First-principles data

Task: estimate the r2SCAN+U result for orthorhombic chromium antimonate [P21212].
Answer: E_f -1.96 eV atom⁻¹

Q: What does r2SCAN give for triclinic CaNb2S6 [P1]?
A: The E_f is -1.30 eV atom⁻¹.

Task: estimate the r2SCAN result for tetragonal Pt4O5 [P42/m].
Answer: E_f -0.52 eV atom⁻¹

Task: estimate the r2SCAN+rVV10 result for orthorhombic GaSn2Sb [Pmn21].
Answer: E_f -0.08 eV atom⁻¹

Q: What does r2SCAN+U give for rhombohedral NaNi2In3O7 [R-3m]?
A: The E_f is -0.94 eV atom⁻¹.

Q: What does r2SCAN+U give for CoIrO3 [P63/mmc]?
A: The E_f is -0.92 eV atom⁻¹.

Q: What does r2SCAN give for monoclinic Co13Ir2Pd2B2 [P2/m]?
A: The E_f is 0.02 eV atom⁻¹.

Q: What does r2SCAN give for tetragonal rhodium vanadate [P43]?
A: The E_f is -1.84 eV atom⁻¹.

Task: estimate the r2SCAN+U result for BaFe(AsO4)2 [C2/m].
Answer: E_f -1.80 eV atom⁻¹

Task: estimate the r2SCAN result for GaRhF6 [C2/m].
Answer: E_f -2.33 eV atom⁻¹

Q: What does r2SCAN give for tetragonal Sc4Mg3Ag3 [P4mm]?
A: The E_f is -0.17 eV atom⁻¹.

Task: estimate the r2SCAN result for tetragonal Mg3Fe4Pd6ZnAl6 [P4/mmm].
Answer: E_f -0.54 eV atom⁻¹

Q: What does r2SCAN give for tetragonal Ba2CuSe3 [P4/nmm]?
A: The E_f is -1.67 eV atom⁻¹.

Q: What does r2SCAN give for monoclinic Ca3Fe4Ru2Si6 [C2/m]?
A: The E_f is -0.47 eV atom⁻¹.

Q: What does r2SCAN+rVV10 give for ZrW2O7 [P21]?
A: The E_f is -2.68 eV atom⁻¹.

Q: What does r2SCAN give for tetragonal TbV4Fe8 [I4/mmm]?
A: The E_f is -0.04 eV atom⁻¹.

Q: What does r2SCAN give for tetragonal MnCoIr2 [P4/mmm]?
A: The E_f is -0.22 eV atom⁻¹.

Task: estimate the r2SCAN result for cubic tungsten dinitride [Pn-3m].
Answer: E_f -0.13 eV atom⁻¹

Task: estimate the r2SCAN result for rhombohedral Ti3Nb2Mn5 [R3m].
Answer: E_f -0.02 eV atom⁻¹

Task: estimate the r2SCAN result for monoclinic Ca5GeP2 [P21/c].
Answer: E_f -1.07 eV atom⁻¹

Task: estimate the r2SCAN+rVV10 result for Nb2MoO6 [C2].
Answer: E_f -2.58 eV atom⁻¹

Q: What does r2SCAN+U give for monoclinic La2MgNiO5 [C2/c]?
A: The E_f is -2.95 eV atom⁻¹.

Task: estimate the r2SCAN+rVV10 result for monoclinic Zn3Sb2As4 [C2/c].
Answer: E_f -0.14 eV atom⁻¹

Experiment gives Ca3B2N4 (phase not stated) a formation enthalpy of -1062.1 kJ/mol (298 K, oxide melt solution calorimetry).
Q: What does r2SCAN give for cubic Ca3B2N4 [Pm-3m] (spin-paired calculation)?
A: The E_f is -1.33 eV atom⁻¹.